First-principles data

monoclinic CeLa2O6Rb3 in C2/m
functional: r2SCAN+U
nearest neighbours (Ce–O): 2.44 Å
nearest neighbours (La–O): 2.46 Å
nearest neighbours (Rb–O): 2.97 Å

tetragonal AgCoPd6 in P4/mmm
functional: r2SCAN
nearest neighbours (Co–Pd): 2.70 Å
nearest neighbours (Pd–Pd): 2.70 Å
nearest neighbours (Pd–Ag): 2.76 Å

monoclinic Ga2I8Sn in C2/m
functional: r2SCAN+rVV10
nearest neighbours (Ga–I): 2.52 Å
nearest neighbours (Sn–I): 3.16 Å

cubic GaMn4Ta in F-43m
functional: r2SCAN
nearest neighbours (Mn–Mn): 2.39 Å
nearest neighbours (Mn–Ga): 2.83 Å
nearest neighbours (Ta–Mn): 2.84 Å

RbCa2GaO4 in Cmcm
functional: r2SCAN
nearest neighbours (Ga–O): 1.82 Å
nearest neighbours (Ca–O): 2.31 Å
nearest neighbours (Rb–O): 2.87 Å

monoclinic FeO6SnW in C2/c
functional: r2SCAN+U
nearest neighbours (W–O): 1.90 Å
nearest neighbours (Fe–O): 2.05 Å
nearest neighbours (Sn–O): 2.06 Å

hexagonal S6SnV3 in P6_322
functional: r2SCAN
nearest neighbours (V–S): 2.36 Å
nearest neighbours (Sn–S): 2.83 Å

orthorhombic Ag2La7Pd2 in Imm2
functional: r2SCAN
nearest neighbours (La–Pd): 2.96 Å
nearest neighbours (La–Ag): 3.15 Å

tetragonal GaSnSrZn2 in I4mm
functional: r2SCAN
nearest neighbours (Zn–Ga): 2.58 Å
nearest neighbours (Ga–Sn): 2.72 Å
nearest neighbours (Sr–Ga): 3.39 Å

orthorhombic Ca2Ga5Ge in Cmcm
functional: r2SCAN
nearest neighbours (Ga–Ge): 2.47 Å
nearest neighbours (Ga–Ga): 2.51 Å
nearest neighbours (Ca–Ga): 3.07 Å
nearest neighbours (Ca–Ge): 3.15 Å

tetragonal Li4PaS5 in I4/m
functional: r2SCAN
nearest neighbours (Li–S): 2.58 Å
nearest neighbours (Pa–S): 2.59 Å

monoclinic AgBaF7Mg in P2_1/c
functional: r2SCAN
nearest neighbours (Mg–F): 1.90 Å
nearest neighbours (Ag–F): 2.04 Å
nearest neighbours (Ba–F): 2.61 Å

AgCr5S8 in P21/m
functional: r2SCAN
nearest neighbours (Cr–S): 2.34 Å
nearest neighbours (Ag–S): 2.41 Å

MgPt4Ge2 in P42/mnm
functional: r2SCAN
nearest neighbours (Pt–Ge): 2.44 Å
nearest neighbours (Mg–Ge): 2.90 Å

Mg2Cu2Zn in C2/c
functional: r2SCAN
nearest neighbours (Cu–Zn): 2.41 Å
nearest neighbours (Mg–Cu): 2.72 Å

hexagonal Au3Pt in P-6m2
functional: r2SCAN
nearest neighbours (Au–Au): 2.84 Å
nearest neighbours (Pt–Pt): 2.84 Å

monoclinic Al2O6SrTe in C2/c
functional: r2SCAN
nearest neighbours (Al–O): 1.75 Å
nearest neighbours (Te–O): 1.89 Å
nearest neighbours (Sr–O): 2.49 Å

tetragonal Am2O2Po in I4/mmm
functional: r2SCAN
nearest neighbours (Am–O): 2.32 Å
nearest neighbours (Am–Po): 3.56 Å

rhombohedral Co3Sc4 in R-3m
functional: r2SCAN
nearest neighbours (Sc–Co): 2.64 Å

Sr4Mg3Ag2 in C2/m
functional: r2SCAN
nearest neighbours (Mg–Ag): 2.86 Å
nearest neighbours (Sr–Ag): 3.30 Å

tetragonal Ag2Si2Sr in P4/nmm
functional: r2SCAN
nearest neighbours (Ag–Si): 2.54 Å
nearest neighbours (Sr–Si): 3.33 Å

monoclinic AlCl6Co in C2
functional: r2SCAN+U+rVV10
nearest neighbours (Co–Cl): 2.25 Å
nearest neighbours (Al–Cl): 2.31 Å

orthorhombic Ba3BrGaS4 in Pnma
functional: r2SCAN+rVV10
nearest neighbours (Ga–S): 2.24 Å
nearest neighbours (Ba–S): 3.02 Å
nearest neighbours (Ba–Br): 3.27 Å

tetragonal CCo2InRu in P4/mmm
functional: r2SCAN
nearest neighbours (Co–C): 1.94 Å
nearest neighbours (Ru–C): 2.01 Å
nearest neighbours (Ru–In): 2.74 Å

monoclinic Ag3Cl7In in Cm
functional: r2SCAN+rVV10
nearest neighbours (In–Cl): 2.43 Å
nearest neighbours (Ag–Cl): 2.51 Å

cubic Al12Re in Im-3
functional: r2SCAN
nearest neighbours (Re–Al): 2.70 Å

BiGaO3 in Pmc21
functional: r2SCAN
nearest neighbours (Ga–O): 1.85 Å
nearest neighbours (Bi–O): 2.19 Å

orthorhombic Al2PtSc in Cmcm
functional: r2SCAN
nearest neighbours (Pt–Al): 2.52 Å
nearest neighbours (Sc–Pt): 2.74 Å

rhombohedral Au4Ga2Sn in R-3m
functional: r2SCAN
nearest neighbours (Au–Ga): 2.55 Å
nearest neighbours (Au–Sn): 2.85 Å

CaMgCu in P-62m
functional: r2SCAN
nearest neighbours (Mg–Cu): 2.77 Å
nearest neighbours (Ca–Cu): 3.08 Å

tetragonal Mo6NbW in P4/mmm
functional: r2SCAN
nearest neighbours (Mo–Mo): 2.74 Å
nearest neighbours (W–Mo): 2.74 Å
nearest neighbours (Nb–Mo): 2.75 Å

triclinic C18H34MgN4O14 in P-1
functional: r2SCAN+rVV10
nearest neighbours (H–O): 0.98 Å
nearest neighbours (N–H): 1.02 Å
nearest neighbours (H–C): 1.08 Å
nearest neighbours (C–O): 1.26 Å
nearest neighbours (N–C): 1.33 Å
nearest neighbours (C–C): 1.36 Å